Calculated properties

- a-InZnO (In:Zn = 1:2), Zn atom (neighbours O at 1.94, 1.97, 2.00 and 2.14 Å; H at 1.97 Å; nearest metal Zn at 2.86 Å; 1.97 Å from the defect) at interstitial H (charge 0; as H on metal; nearest metals Zn at 1.8 Å, Zn at 2.0 Å, In at 2.2 Å, Zn at 3.1 Å and Zn at 3.1 Å): DFT-r2SCAN (remark: a learned potential made the glass; the structure isn't a minimum in HSE06; this form is never the stable one in HSE06) N_s↑ − N_s↓ in the atom's PAW sphere -0.007 electrons, p-electron spin moment of the atom within its PAW sphere -0.005 electrons, on-site d spin population (PAW sphere) 0.028 electrons